Calculated properties

amorphous HfO$_{2}$ with a surface OH density of 6.7 nm⁻², surface Hf atom (bonded to 6 O, and to O of the adsorbate; 3.2 Å below the adsorbate-free surface's top heavy atom) beside intact adsorbed EtCOOH, adsorbed at an areal density of 0.84/nm² by HSE06 ΔSCF on r²SCAN+rVV10 geometries (remark: its lab check passed, but had no case like this; one small patch, and a learned potential made the glass; less sure for a transition metal in a compound) -> binding energy offset of the hafnium 4f7/2 photoemission peak from the substrate's own peak 0.41 eV
Si(111), with one H on each top Si atom, Hf atom (in Cl3Hf; bonded to 3 Cl, and to Si of the surface) of the adsorbed product of the step Si-H* + HfCl4 → Si-HfCl3* + HCl, coverage 0.87 per nm² by HSE06 ΔSCF on r²SCAN+rVV10 geometries (remark: not checked against measurements; the product may have lower forms; less sure, as electrons probably drifted into a level that the hole pulls down; less sure for a transition metal in a compound) -> Hf 4f7/2 core-level shift with respect to Hf bound to 4 Cl atoms in gaseous HfCl$_{4}$ -2.47 eV
amorphous InGaZnO$_{4}$ with a surface OH density of 6.9 nm⁻², Hf atom (bonded to 4 N, and to O of the surface) of intact adsorbed Hf(NMe2)4, adsorbed at an areal density of 0.86/nm² by r²SCAN ΔSCF on r²SCAN+rVV10 geometries (remark: not checked against measurements; one small patch, and a learned potential made the glass; the surface is metastable, as it has a lower form; less sure for a transition metal in a compound) -> Hf 4f7/2 BE shift vs. Hf coordinated by 4 N in a free TDMAH molecule 0.04 eV, initial-state part of the Hf 4f7/2 shift (relative to Hf bonded to 4 N in gaseous Hf(NMe2)4) 0.91 eV, final-state (screening) part of the Hf 4f7/2 shift (relative to Hf bonded to 4 N in gaseous Hf(NMe2)4) -0.87 eV
bare β-Si3N4(0001), Hf atom (bonded to 9 N of the surface) of the adsorbed product of the step HfCl3* → HfCl2* + Cl* (earlier: HfCl4 dissociates at its bond to Cl), coverage 0.67 per nm² by HSE06 ΔSCF on r²SCAN+rVV10 geometries (remark: not checked against measurements; the surface is metastable, as it has a lower form; the product may have lower forms; less sure, as electrons probably drifted into a level that the hole pulls down; less sure for a transition metal in a compound) -> Hf 4f7/2 core-level shift with respect to Hf bound to 4 Cl atoms in gaseous HfCl$_{4}$ -2.06 eV
bare Mo(110) slab, Hf atom (bonded to 4 O, and to Mo of the surface) of intact adsorbed Hf(OMe)4, adsorbed at an areal density of 0.89/nm² by r²SCAN ΔSCF on r²SCAN+rVV10 geometries (remark: not checked against measurements; less sure for a transition metal in a compound) -> core-level Hf 4f7/2 binding-energy shift (relative to Hf bonded to 4 O in gaseous Hf(OMe)4, after adding the adsorbate-free surface's work function) -1.73 eV, initial-state part of the Hf 4f7/2 shift (relative to Hf bonded to 4 O in gaseous Hf(OMe)4, after adding the adsorbate-free surface's work function) 1.31 eV, final-state (screening) part of the Hf 4f7/2 shift (relative to Hf bonded to 4 O in gaseous Hf(OMe)4, after adding the adsorbate-free surface's work function) -3.04 eV
α-cristobalite SiO2(101) with 4.9 single silanols per nm², Hf atom (in C12H29HfN3; bonded to 3 N, and to 2 O of the surface) of the adsorbed product of the step O-Hf(NEt2)3* + H → O-Hf(NEt2)2(NEtCHMe)* + H2 (earlier: Hf(NEt2)4 binds at O-H and loses NEt2 as HNEt2), coverage 0.61 per nm² by PBEsol ΔSCF on r²SCAN+rVV10 geometries (remark: not checked against measurements; the product may have lower forms; less sure for a transition metal in a compound) -> core-level Hf 4f7/2 binding-energy shift (relative to Hf bonded to 4 N in gaseous Hf(NEt2)4) 0.73 eV
clean m-ZrO$_{2}$(-111), Hf atom (in Cl2Hf; bonded to 2 Cl, and to 3 O of the surface) of the adsorbed product of the step HfCl3* → HfCl2* + Cl* (earlier: HfCl4 dissociates at its bond to Cl), adsorbed at an areal density of 0.75/nm² by HSE06 ΔSCF on r²SCAN+rVV10 geometries (remark: not checked against measurements; the product may have lower forms; less sure for a transition metal in a compound) -> Hf 4f7/2 core-level shift with respect to Hf bound to 4 Cl atoms in gaseous HfCl$_{4}$ -2.31 eV
bare W(110) slab, Hf atom (bonded to 4 I, and to 4 W of the surface) of intact adsorbed HfI4, adsorbed at an areal density of 0.88/nm² by r²SCAN ΔSCF on r²SCAN+rVV10 geometries (remark: not checked against measurements; partly dissociated, with a bond stretched by over 18%; less sure for a transition metal in a compound) -> work-function-corrected Hf 4f7/2 binding energy shift vs. Hf with 4 bonded I neighbours in HfI$_{4}$ vapour (Φ of the adsorbate-free surface added) -3.37 eV, initial-state Hf 4f7/2 binding energy shift (vs. Hf bound to 4 I in gaseous HfI$_{4}$, work function of the adsorbate-free surface added) -0.85 eV, final-state (FS) term of the Hf 4f7/2 CLS (ref. Hf bound to 4 I in HfI$_{4}$ gas, adsorbate-free surface WF added) -2.52 eV
bare Cu(111) slab, Hf atom (in Cl3Hf; bonded to 3 Cl, and to Cu of the surface) of the adsorbed product of the step HfCl4 → HfCl3* + Cl*, adsorbed at an areal density of 1.14/nm² by RPBE ΔSCF on r²SCAN+rVV10 geometries (remark: not checked against measurements; the product may have lower forms; less sure for a transition metal in a compound) -> work-function-corrected Hf 4f7/2 binding energy shift vs. Hf with 4 bonded Cl neighbours in HfCl$_{4}$ vapour (Φ of the adsorbate-free surface added) -3.35 eV
TiN(100) (clean surface), Hf atom (bonded to 4 F, and to N of the surface) of intact adsorbed HfF4, adsorbed at an areal density of 0.86/nm² by RPBE ΔSCF on r²SCAN+rVV10 geometries (remark: not checked against measurements; less sure for a transition metal in a compound) -> work-function-corrected Hf 4f7/2 binding energy shift vs. Hf with 4 bonded F neighbours in HfF$_{4}$ vapour (Φ of the adsorbate-free surface added) -5.81 eV
hydroxylated rutile SnO2(110), with 4.7 terminal OH and 4.7 bridging OH per nm², Hf atom (in Cl3Hf; bonded to 3 Cl, and to 2 O of the surface) of the adsorbed product of the step O-H* + HfCl4 → O-HfCl3* + HCl, adsorbed at an areal density of 0.78/nm² by HSE06 ΔSCF on r²SCAN+rVV10 geometries (remark: not checked against measurements; the product may have lower forms; less sure for a transition metal in a compound) -> Hf 4f7/2 core-level shift with respect to Hf bound to 4 Cl atoms in gaseous HfCl$_{4}$ -2.26 eV
bare Ru(0001) slab, Hf atom (bonded to 12 C) of intact adsorbed HfCp2Me2, adsorbed at an areal density of 0.99/nm² by PBEsol ΔSCF on r²SCAN+rVV10 geometries (remark: not checked against measurements; at best metastable, as a reacted form is lower; a charge-transfer final state, so the main line may lie higher; less sure for a transition metal in a compound) -> core-level Hf 4f7/2 binding-energy shift (relative to Hf bonded to 12 C in gaseous HfCp2Me2, after adding the adsorbate-free surface's work function) -0.05 eV